Formula, Symmetry, Method, Result
Sc2MnRu3, P63/mmc, r²SCAN, cell volume per atom 16.1 Å^3/atom
Ba2LaGeS5, Cmc21, r2SCAN+rVV10, distance between the nearest germanium and sulfur atoms 2.24 Å; distance between the nearest lanthanum and sulfur atoms 2.74 Å; distance between the nearest barium and sulfur atoms 3.15 Å